First-principles data

SiO2(101) surface (α-cristobalite) bearing 4.9 OH/nm² as single silanols, reaction O-H* + SiMe3(OMe) + H2O → O-SiMe3* + MeOH + H2O (first ligand exchange), 1.63 nm² slab cell; ωB97M-V//r2SCAN+rVV10 with a CCSD(T) cluster correction (remark: r2SCAN+rVV10 missed its lab check on barriers); transition-state energy relative to the adsorbed state: 1.50 eV; transition-state energy relative to the separated reactants: 0.00 eV; reverse activation energy from the adsorbed products: 1.49 eV